DFT results

Q: What does TASK give for interstitial H near the interface of SiO2 on Si(110) (2.2 Å into the Si from interface 1, bonded to 2 Si at charge +1, bonded to 1 Si at charge -1) (remark: one site in one model; a metastable level in HSE06; the same calculation in HSE06 missed its lab check)?
A: The 0/-1 CTL with respect to the VBM of Si is 0.51 eV.